Simulation summary

Within hybrid DFT (HSE06), IrCaNaH₆ (space group #131) is found to have an energy relative to the F-43m order of 6.114 meV/atom.